First-principles data

Task: estimate the r2SCAN+rVV10 result for AgScTe2 [P-3m1].
Answer: energy offset between the first and second valence bands 0.00 eV

Q: What does DFT (r2SCAN) give for Li4PN3 [Cc]?
A: The energy offset between the first and second valence bands is 0.01 eV.